CuSeO4 (copper selenate) (space group C2/c), point defect Vac_Cu[0], 36 atoms per supercell
functional: DSH
calculated HOMO-LUMO energy gap ΔE_HL: 0.000 eV
M_tot per cell: 3 μB
largest atomic spin magnetic moment: 0.887 μB

Ga7P2As3Sb2 (space group P1), point defect Vac_Sb[0] (site 1 of 2), 28 atoms per supercell
functional: r2SCAN+rVV10
calculated HOMO-LUMO energy gap ΔE_HL: 0.000 eV

Ca2AgN (space group Cmcm), point defect Ag_i[0], 32 atoms per supercell
functional: hybrid DFT (HSE06)
calculated HOMO-LUMO energy gap ΔE_HL: 0.000 eV

InGaAsSb (space group P222_1), point defect Te_Sb, site fraction 1/8
functional: DFT (r2SCAN)
calculated HOMO-LUMO energy gap ΔE_HL: 0.000 eV

CaIrO3-type magnesium metasilicate, point defect Re_Mg, dopant: Re, 16.7%
functional: DD-PBE0
calculated HOMO-LUMO energy gap ΔE_HL: 3.711 eV
M_tot per cell: 1 μB
largest atomic spin magnetic moment: 0.611 μB

W2Mo2S5Te3 (space group P3m1)
functional: r2SCAN+rVV10
calculated HOMO-LUMO energy gap ΔE_HL: 0.021 eV

SnPtS2Te2 (space group Pm)
functional: HSE06+D3(BJ)
calculated HOMO-LUMO energy gap ΔE_HL: 0.148 eV
calculated largest gap near E_F: 0.502 eV

ordered Si0.5Ge0.5 (space group Imm2), point defect Vac_Si[0] (site 3 of 5), 32 atoms per supercell
functional: optB86b-vdW
calculated HOMO-LUMO energy gap ΔE_HL: 0.000 eV

high-temperature hexagonal barium aluminate, point defect As_O (5-fold site), dopant: As, 3.12%
functional: r2SCAN0
calculated HOMO-LUMO energy gap ΔE_HL: 2.731 eV
M_tot per cell: 1 μB
largest atomic spin magnetic moment: 0.444 μB

InGaAlSb3 (space group P3m1), point defect Ge_In (site 1 of 2), site fraction 1/6
functional: DFT (PBEsol)
calculated HOMO-LUMO energy gap ΔE_HL: 0.000 eV

RuAl2 (space group Fddd), point defect Pb_Ru, site fraction 1/8
functional: DFT (LDA)
calculated HOMO-LUMO energy gap ΔE_HL: 0.000 eV

Cd2Sn4Zn2O7N (space group P1), far configuration
functional: DFT (LDA)
calculated HOMO-LUMO energy gap ΔE_HL: 0.027 eV

K4RhO5 (space group I4), point defect Cu_i[0], 30 atoms per supercell
functional: hybrid DFT (HSE06)
calculated HOMO-LUMO energy gap ΔE_HL: 0.809 eV
M_tot per cell: 8 μB
largest atomic spin magnetic moment: 1.307 μB

In5AlAs2Sb4 (space group Pm), point defect Sn_In (site 1 of 5), site fraction 1/10
functional: hybrid DFT (HSE06)
calculated HOMO-LUMO energy gap ΔE_HL: 0.000 eV

HfTiS3Se (space group P-1), vanadium-for-hafnium substitution (site 1 of 2), site fraction 1/4
functional: HSE06+D3(BJ)
remark: doubtful: the moment doesn't fit the electron count, so bands are partly filled on this k-mesh
calculated HOMO-LUMO energy gap ΔE_HL: 0.000 eV
M_tot per cell: 1.5 μB
largest atomic spin magnetic moment: 1.544 μB

AgBC4N4 (space group P-43m), Br substituting for N, 1 in 16
functional: hybrid DFT (HSE06)
calculated HOMO-LUMO energy gap ΔE_HL: 2.463 eV

ordered Cd0.875Zn0.125S (space group Imm2), point defect Tl_Cd (site 3 of 4), site fraction 1/14
functional: DFT (r2SCAN)
calculated HOMO-LUMO energy gap ΔE_HL: 0.000 eV

Cd4Zn3Te7 (space group Imm2), neutral Cu interstitial, 28-atom cell
functional: DFT (PBEsol)
remark: doubtful: the moment doesn't fit the electron count, so bands are partly filled on this k-mesh
calculated HOMO-LUMO energy gap ΔE_HL: 0.000 eV

Ca2SnSe4 (space group Cmmm)
functional: hybrid DFT (HSE06)
calculated HOMO-LUMO energy gap ΔE_HL: 1.216 eV

FeTa2O6 (iron(II) tantalate) (space group C2/m)
functional: hybrid DFT (HSE06)
calculated HOMO-LUMO energy gap ΔE_HL: 3.094 eV
largest atomic spin magnetic moment: 3.521 μB
experimental value: FeTa2O6 (P42/mnm): ordered moment 4.08 μB (for Fe)

In4PAsSb2 (space group I-42m)
functional: r2SCAN+rVV10
calculated HOMO-LUMO energy gap ΔE_HL: 0.017 eV

In3N2P (space group Cc)
functional: r2SCAN+D3(BJ)
calculated HOMO-LUMO energy gap ΔE_HL: 0.000 eV

SnGe3Se3Te (space group Pm), Sb substituting for Ge (site 3 of 3), 16.7% Sb
functional: r2SCAN+rVV10
calculated HOMO-LUMO energy gap ΔE_HL: 0.000 eV

In3P2Sb (space group P21), Sn substituting for Sb, 1 in 4
functional: hybrid DFT (HSE06)
calculated HOMO-LUMO energy gap ΔE_HL: 0.000 eV